DFT results

With r²SCAN+U shifted to the HSE06 gap, we obtain for the sodium strontium cobalt oxide Na2SrCoO4 [I-4] a static index of refraction (electronic only) of 2.01, an optical permittivity ε_opt of 4.04, a refractive index at 589 nm of 2.15, an optical anisotropy Δn in the long-wavelength limit of 0.444, a 589 nm birefringence of 0.579 and a photon energy at which the direct absorption coefficient reaches 1 μm⁻¹ of 2.75 eV. With r2SCAN meta-GGA, we obtain for Pd6AgAu2 intermetallic [C2/m] an elastic stiffness constant C46 of 0.6 GPa. With r2SCAN meta-GGA, we obtain for YPd3S4 [Pm-3n] an elastic stiffness constant C11 of 169 GPa, an elastic stiffness constant C12 of 89.2 GPa and an elastic stiffness constant C44 of 22.2 GPa. With r²SCAN+U, we obtain for PbNi(SO4)2 [C2/m] an electric field gradient Vzz at S of -0.84 ×10²¹ V/m², an electric field gradient asymmetry η at the sulfur nucleus of 0.76, a S quadrupolar coupling constant CQ (absolute value) of 1.40 MHz and a frequency of the uppermost S NQR line of 0.767 MHz.